DFT results

compound; space group; functional; result
Zr3Ir; Pm-3n; SOGGA; mean density of states in a window of roughly ±0.2 eV centred on EF 1.225 states/eV per atom
AgSnBi; P-43m; r2SCAN; mean density of states in a window of roughly ±0.4 eV centred on EF 0.497 states/eV per atom
Ta3VNi2; Fmm2; LDA; mean density of states in a window of roughly ±0.2 eV centred on EF 1.118 states/eV per atom
Hf2Si; Pnma; SevenNet-0 (machine-learned potential); "Hill-averaged shear modulus GH 37.07 GPa; Hill Young's modulus EH 102.0 GPa; structural energy difference relative to the I4/mcm form 78.30 meV atom⁻¹; Poisson's ratio (Voigt–Reuss–Hill average) 0.376; aggregate compressional wave velocity VP 4.090 km s⁻¹; transverse sound velocity vt of the polycrystalline aggregate 1.823 km s⁻¹"